## Fe3Pt13 (Amm2, no. 38), neutral Fe vacancy defect (next to 3 Fe and 9 Pt), Fe-rich case, periodic cell with 32 atoms
SevenNet-0 (machine-learned potential) results
defect formation energy: 0.9 eV

## AuGa2Se4 (P-42m), neutral Au vacancy, 28-atom cell, from the pure elements
DFT-PBEsol results
defect formation energy: -0.4 eV